Simulation summary

GaAlSe2 (P-6m2), -2% biaxial strain in the (0001) plane by r²SCAN+D3(BJ) => hole mass (harmonic mean over directions) 0.429 m_e, median energy of the optical transitions 5.521 eV, energy relative to the unstrained cell 8.346 meV/atom, mean in-plane stress, positive in tension -2.705 GPa